TaSi2 (P6222), Ni migration by the vacancy mechanism, on Si's site, paired with a vacancy of Si
functional: PBEsol on r²SCAN geometries
remark: not checked against measurements
solute–vacancy binding energy (positive = attractive): -0.14 eV

Ti2AlN (titanium aluminum nitride) (P63/mmc), vacancy-assisted Ru migration, on Al's site, paired with a vacancy of Al
functional: optB86b-vdW on r²SCAN geometries
remark: not checked against measurements
solute–vacancy binding energy (positive = attractive): 0.00 eV

titanium disilicide (Fddd), vacancy-assisted Li migration, on Si's site, paired with a vacancy of Si, axes a < b < c
functional: DFT (r2SCAN)
remark: not checked against measurements
solute–vacancy binding energy (positive = attractive): 0.50 eV

diniobium nitride (P-31m), vacancy-assisted Ru migration, on Nb's site, paired with a vacancy of Nb
functional: RPBE on r²SCAN geometries
remark: not checked against measurements; a structure wasn't relaxed in its final electronic state
solute–vacancy binding energy (positive = attractive): 0.52 eV

hafnium carbide (Fm-3m), vacancy-assisted Cu migration, on Hf's site, paired with a vacancy of Hf
functional: PBEsol on r²SCAN geometries
remark: not checked against measurements
solute–vacancy binding energy (positive = attractive): 3.49 eV

titanium diboride (P6/mmm), vacancy-assisted Co migration, on Ti's site, paired with a vacancy of Ti
functional: PBEsol on r²SCAN geometries
remark: not checked against measurements; may not be converged with the cell's size
solute–vacancy binding energy (positive = attractive): 0.21 eV

tantalum carbide (Fm-3m), vacancy-assisted Cu migration, on C's site, paired with a vacancy of C
functional: PBEsol on r²SCAN geometries
remark: not checked against measurements
solute–vacancy binding energy (positive = attractive): 0.06 eV

Al3Sc (Pm-3m), Ga migration by the vacancy mechanism, on Al's site, paired with a vacancy of Al
functional: DFT (r2SCAN)
remark: not checked against measurements
solute–vacancy binding energy (positive = attractive): 0.10 eV